Computed values

SevenNet-0 (machine-learned potential) gives Sc4ZrTi3Co8 (space group Pm-3m) a Hill-averaged shear modulus GH of 24.26 GPa, a Hill Young's modulus EH of 68.82 GPa, an ω_max(Γ) of the simulation cell of 240.5 cm-1, a ΔH_mix relative to ScTiCo2 (Fm-3m) and ScZrCo2 (Fm-3m) of 9.219 meV per atom, a polycrystalline Poisson's ratio ν (Hill average) of 0.419 and a longitudinal sound velocity vl (polycrystalline) of 5.260 km/s.